- palladium carbide Pd<sub>8</sub>C [Fm-3m], NM calculation: r²SCAN formation energy 0.06 eV/atom
- silver cadmium gallium telluride AgCdGaTe<sub>3</sub> [Cm]: r²SCAN+rVV10 theoretical band gap 0.28 eV
- Ca3Zn2Ge3 [Cmcm], (130) surface: r²SCAN work function 3.55 eV
- ordered Hf<sub>0.875</sub>Ti<sub>0.125</sub>O<sub>2</sub> [P-1], (1-31) surface plane: r²SCAN surface energy 1.36 J/m2
- intermetallic Ti<sub>6</sub>Co<sub>5</sub>Cu [Immm]: r²SCAN net magnetic moment 0.29 μB/atom
- sodium indium chloride NaInCl<sub>4</sub> [C2/m]: r²SCAN+rVV10 net magnetic moment 0.00 μB/atom
- orthorhombic MgSiN<sub>2</sub> [Pna2<sub>1</sub>]: DD-RSH-CAM theoretical band gap by DD-RSH-CAM 6.47 eV; vs experimental value: band gap 5.6 eV (X-ray emission and absorption)
- scandium selenide ScSe<sub>3</sub> [Cmcm]: optB86b-vdW exfoliation energy 26.8 meV/Å²
- scandium nickel germanide Sc<sub>2</sub>Ni<sub>3</sub>Ge<sub>4</sub> [Cmce]: r²SCAN formation energy -0.60 eV/atom
- vanadium arsenide VAs [Fm-3m], NM calculation: r²SCAN volume 15.7 Å³/atom
- Bi<sub>15</sub>O<sub>21</sub>(BO<sub>3</sub>) [P1]: r²SCANh theoretical band gap 3.50 eV
- cobalt palladium tantalum selenide Co<sub>2</sub>PdTa<sub>4</sub>Se<sub>12</sub> [C2/m]: r²SCAN+rVV10 formation energy -0.77 eV/atom
- ordered Ga<sub>0.75</sub>Al<sub>0.25</sub>N [Pmn2<sub>1</sub>]: r²SCAN density 5.45 g/cm³, energy above competing phases 2 meV/atom, cohesive energy 4.80 eV/atom
- Fe2WO6 [Pbcn]: r²SCAN+U density 6.82 g/cm³, energy above competing phases 10 meV/atom
- nickel aluminum silicide Ni<sub>6</sub>AlSi [Fm-3m]: r²SCAN formation energy -0.42 eV/atom
- Ba3Ir4In4 [I-43m], compare: mixture: LDA against the same mixture relaxed again energy in LDA above the mixture of its competing phases 22 meV per atom
- CdIn<sub>4</sub>P<sub>4</sub>S [R3m]: r²SCAN shear modulus 30 GPa, Young's modulus 79 GPa
- intermetallic Tb<sub>2</sub>Zn<sub>2</sub>Ga<sub>3</sub> [Cmcm]: r²SCAN mean energy of a set of vacancies 1.66 eV
- CuHg2BSe4 [I-4]: HSEsol theoretical least direct gap 0.79 eV, theoretical band gap with spin-orbit coupling 0.69 eV, density 7.56 g/cm³, energy above competing phases 23 meV/atom
- strontium titanium tantalum carbide SrTi<sub>7</sub>Ta<sub>8</sub>C<sub>16</sub> [P-1], (132) surface plane: PBEsol surface energy 1.43 J/m2
- magnesium niobium oxide MgNb<sub>2</sub>O<sub>4</sub> [Pbcm]: HSE06 volume 11.2 Å³/atom
- HoCoGa3Ge [I4mm]: r²SCAN+rVV10 volume 16.8 Å³/atom
- alpha-Zr<sub>5</sub>Si<sub>4</sub>, F in an interstitial position (F<sub>i</sub>): r²SCAN binding energy of one added F atom 3.22 eV, volume that one added F atom takes up 8.4 Å³, change of the cell's net moment with one F atom added 0.00 μB
- moissanite-6H (SiC), Mo dopant on a Si site (MoSi): the study of a defect (r²SCAN, against HSE06's band edges) defect's formation energy in mid-gap, under the growth that favours it 3.61 eV, defect's formation energy in mid-gap on its cheapest site, under the growth that favours it 3.58 eV
- calcium zirconium oxide Ca<sub>2</sub>ZrO<sub>4</sub> [Pbam]: PBE0 volume 13.2 Å³/atom
- hcp Zn [P63/mmc], no spin: r²SCAN+rVV10 density 7.73 g/cm³, cohesive energy 1.67 eV/atom, states at Fermi level 0.175 per eV per atom; vs experimental value: Zn (P63/mmc): cohesive energy 131 kJ/mol, or 1.36 eV per atom (heat of atomization); Zn (hexagonal close-packed, P63/mmc): density 7.14 g/cm³
- CdAsP [I2<sub>1</sub>2<sub>1</sub>2<sub>1</sub>]: r²SCANh theoretical least direct gap 1.87 eV, theoretical band gap with spin-orbit coupling 1.29 eV, density 5.09 g/cm³, energy above competing phases 31 meV/atom
- MgGaGeN<sub>3</sub> [Cc], (110) surface plane: r²SCAN (remark: may be polar) surface energy 1.97 J/m2
- Au2InGe [Pmmn], (101) surface, slab: large: BEEF-vdW, on RPBE's structures adsorption energy of H by BEEF-vdW 0.02 eV
- Ca3MgO4 [Cmmm], interstitial Fe: the study of a defect (r²SCAN, against HSE06's band edges) defect's formation energy in mid-gap, under the growth that favours it 3.11 eV, interstitial's formation energy in mid-gap, from its element 3.11 eV
- hafnium tantalum oxide Hf<sub>7</sub>TaO<sub>16</sub> [P1], (110) surface plane: r²SCAN surface energy 1.39 J/m2
- zirconium copper silicide Zr<sub>4</sub>CuSi [P4/mcc]: r²SCAN bulk modulus 117 GPa